crystal & case & theory & remark & result \\
\hline
gaseous Ru(CO)4(PH3) & name: tetracarbonyl(phosphine)ruthenium & PBE0-D3(BJ)//ωB97X-D3(BJ) & not checked against measurements & adiabatic electron affinity (the anion is in loosely held pieces) 0.81 eV; anion vertical detachment energy (the anion is in loosely held pieces) 2.48 eV \\
gaseous W(CO)5(CNMe) & name: pentacarbonyl(methyl isocyanide)tungsten & ωB97M-V//ωB97X-D3(BJ) & not checked against measurements & adiabatic electron affinity (the anion is in loosely held pieces) 0.30 eV; anion vertical detachment energy (the anion is in loosely held pieces) 2.67 eV \\
gaseous HfH4 & name: hafnium tetrahydride & PBE0-D3(BJ)//ωB97X-D3(BJ) & - & adiabatic electron affinity 0.51 eV \\
gaseous Ta(O)Me & name: methyloxotantalum & CCSD(T)//ωB97X-D3(BJ) & not checked against measurements; lacks much of the ion's spin-orbit lowering & adiabatic electron affinity 1.34 eV \\
gaseous SiCpF2 & name: (cyclopentadienyl)difluorosilicon & ωB97M-V//ωB97X-D3(BJ) & not checked against measurements & adiabatic electron affinity 2.36 eV; anion vertical detachment energy 3.07 eV \\
gaseous Mn(CO) & name: carbonylmanganese & r2SCAN-D4//ωB97X-D3(BJ) & not checked against measurements; this method's vertical and adiabatic electronic energies are in an impossible order, so at least one is poor & adiabatic electron affinity 0.98 eV; anion vertical detachment energy 0.76 eV \\
gaseous BCl2(NC4H8) & name: dichloro(pyrrolidino)borane & r2SCAN-D4//ωB97X-D3(BJ) & not checked against measurements; the ion is at best metastable; a dipole-bound anion wouldn't show in this basis & adiabatic electron affinity -0.44 eV \\
gaseous Hf(O)H2 & name: dihydridooxohafnium & PBE0-D3(BJ)//ωB97X-D3(BJ) & - & adiabatic electron affinity 1.46 eV \\
gaseous Y(NMe2)(OH) & name: (dimethylamido)(hydroxo)yttrium & ωB97M-V//ωB97X-D3(BJ) & not checked against measurements & adiabatic electron affinity 0.77 eV \\